DFT results

formula & symmetry & theory & magnetic moment per atom [μB/atom] \\
\hline
Ti$_3$Co$_2$Rh & #123 & r2SCAN & 0.41 \\
HgUBr$_3$ & #148 & r2SCAN+rVV10 & 0.60 \\
B2 Co5 Nb2 Zn1 & P4/mbm & r2SCAN & 0.00 \\
ordered VFeCoGe$_{0.5}$Si$_{0.5}$ & #115 & r2SCAN & 0.50 \\
SrFeNiP$_2$ & #119 & r2SCAN & 0.00 \\
SrMn$_6$Ge$_6$ & #65 & r2SCAN & 0.00 \\
PuICl$_6$ & #12 & r2SCAN+rVV10 & 0.00 \\
LuPu$_2$O$_6$ & #71 & r2SCAN & 0.78 \\
CrF3 & P4/mbm & r2SCAN+U & 0.00 \\
Ag$_2$NiRhF$_8$ & #10 & r2SCAN+U & 0.08 \\
MgNi$_2$ & #227 & r2SCAN & 0.19 \\
Ba2NpO3N & Immm & r2SCAN & 0.00 \\